Computed values

Crystal  Symmetry  Case  Functional  Remark  Result
interstitial molecular O₂ in amorphous InGaZnO₄  -  at a site beside a void where it rests at charge 0 as a triplet O2 molecule, with O bonded to In at 2.63 Å, and O bonded to no metal  HSE06 (relaxed in HSE06)  a learned potential made the glass; not checked against measurements, and a related check on crystals missed; one site in one model  transition level (0/2-) below Ec 0.36 eV; acceptor level (0/-) below Ec 0.21 eV; double acceptor level (-/2-) below Ec 0.50 eV
sinoite (disilicon dinitride oxide)  -  B replacing N, with the pure elements as reservoirs  r²SCAN with HSE06 band edges  not checked against measurements  formation energy (EF = Eg/2) 5.38 eV; favored charge state for the Fermi level at the gap center -1 e
Cu₅Lu  F4̄3m, #216  r2SCAN structure  r²SCAN + Boltzmann transport with a constant mean free path  this method missed its lab check; the bands' parts of the mean Hall coefficient nearly cancel, so unequal scattering could change even its sign  apparent Hall density at T = 295 K based on the magnitude of the average RH 8.57 ×10²² cm⁻³; ratio of Hall mobility to mean free path (in nm) at 295 K 0.549 cm²/(V s)
amorphous InGaZnO_x (In/Ga/Zn molar ratio 5/1/6)  -  In atom (neighbours O at 2.07, 2.09, 2.11, 2.17 and 2.17 Å; nearest metal Zn at 3.08 Å; 2.55 Å from the defect) at interstitial H (charge 0; as H on metal; nearest metals Zn at 1.7 Å, Zn at 2.0 Å, Zn at 2.5 Å, In at 2.6 Å and Zn at 3.0 Å)  r²SCAN  a learned potential made the glass; the structure isn't a minimum in HSE06; this form is never the stable one in HSE06  s-orbital spin population in the atom's PAW sphere -0.002 electrons; p spin population ρp inside the atom's PAW sphere -0.002 electrons; d spin density integrated over the atom's PAW sphere 0.001 electrons
non-crystalline In-Ga oxide of metal composition In:Ga = 1:1  -  O atom (bonded to 3 In and 1 Ga; 2.99 Å from the defect) at an O vacancy holding two H (charge 0; as two H on metals; the missing O was bonded to 1 In and 2 Ga; nearest metals Ga at 1.9 Å, Ga at 2.0 Å, In at 2.2 Å, In at 3.2 Å and Ga at 3.2 Å)  LAK on r²SCAN geometries  such values missed their lab check; a learned potential made the glass  ¹⁷O NMR quadrupolar coupling parameter C_Q 2.58 MHz
Si(111) with a single hydrogen atom chemisorbed on each first-layer silicon atom  -  etch step (*Si)3Si• + SF4(g) → (*Si)3SiF + SF3(g) (the dangling bond taking F from SF4), 1.15 nm² cell  HSE06-D3(BJ)//r²SCAN+rVV10 with a CCSD(T) cluster correction  not checked against measurements; a structure isn't fully relaxed; its electronic state is in doubt  desorption energy E_des of the volatile product 0.22 eV
oxygen vacancy in an orthorhombic Hf₀.₅Zr₀.₅O₂ capacitor with TiN(111) electrodes and 5.6 additional oxygen atoms per nm²  -  4.0 Å from the electrode's outer plane at interface 2, in the orthorhombic Hf0.5Zr0.5O2, at a site bonded to 2 Hf + 2 Zr, 6.3×10¹³ per cm²  HSE06  one site in one model; includes a false magnetism of the electrode  number of electrons transferred from the defect to the electrode (Bader) 0.00; shortest interatomic distance across the vacancy (Zr–Hf) 3.36 Å
free pair of neutral silicon and potassium atoms  -  lowest electronic state found, head-on collision, by centre-of-mass energy  scalar-relativistic MP2  not checked against measurements  r_min(E = 1 eV) 2.143 Å; r_min(E = 3 eV) 1.932 Å; r_min(E = 10 eV) 1.550 Å; r_min(E = 30 eV) 1.250 Å; r_min(E = 100 eV) 0.953 Å; r_min(E = 300 eV) 0.660 Å
single Cu adatom on the Mo(110) surface alloy with 25 at.% In in the outermost layer  -  -  RPBE  not checked against measurements; the added element's arrangement is assumed  ΔE_hop, easy direction 0.609 eV
amorphous InGaZnO_x (In/Ga/Zn molar ratio 1/1/4)  -  O atom (bonded to 1 Ga and 2 Zn; 3.14 Å from the defect) at interstitial H (charge -1; as H on metal; nearest metals Zn at 1.7 Å, In at 1.8 Å, Zn at 2.6 Å, Ga at 3.2 Å and Zn at 3.2 Å)  HSE06 on r²SCAN geometries  such values missed their lab check; a learned potential made the glass; usually not the lowest form at this charge  ¹⁷O NMR quadrupolar coupling parameter C_Q 3.86 MHz
the gas-phase abstraction Ir(MeCp)(chd) + NH2 → Ir(cyclo[CH2CHCHCHCHCH])(MeCp) + NH3  -  chd: 1,3-cyclohexadiene  ωB97X-D3(BJ)  -  ΔS_rxn at 298 K and 1 bar 7.1 J/(mol K); zero-point energy correction to the reaction enthalpy 1.9 kJ/mol
transformation of H₃PO₄ + In(OH)₂(SbH₂)(H₂O) into P(O)(OH)₂(OIn(OH)₂(H₂O)) + SbH₃ with H2O as the solvent  -  undissociated molecules at 1 mol/L in pure water, no explicit solvent  PBE0-D3(BJ)/SMD//B3LYP-D4  checked against only a few measurements  free energy of reaction ΔGr (T = 25 °C) 19.9 kJ/mol
reaction Mo((CH3)3CNH)(NH2)* → Mo((CH3)3CN)(NH2)* + H* on Mo/N-terminated β-Mo2N(001)  -  -  rev-vdW-DF2  this method missed its lab check; the program warned about an electronic state; the barrier may be too low, as DFT didn't follow the whole path  activation barrier relative to the adsorbed reactant 0.88 eV
bare NiAl(110) surface  -  C atom (bonded to 2 H, N and C; one of 2 alike) of intact adsorbed SiH3(NEt2), coverage 1.08 per nm²  RPBE ΔSCF on r²SCAN+rVV10 geometries  its lab check passed, but had no case like this; the hole is probably overscreened in this small cell  Fermi-referenced C 1s XPS binding energy calibrated to a single measured peak 285.88 eV
gaseous GeMe3(CF3)⁺  -  doublet, cation of: trimethyl(trifluoromethyl)germane  ωB97X-D3(BJ)  -  ZPVE 3.373 eV
gas-phase dissociative ionization e⁻ + AlMe(dmae) → AlMe + dmae⁺ (rearranged) + 2 e⁻  -  dmae: 2-dimethylaminoethoxo  PBE0-D3(BJ)//ωB97X-D3(BJ)  not checked against measurements  thermodynamic threshold (T = 0 K) 9.01 eV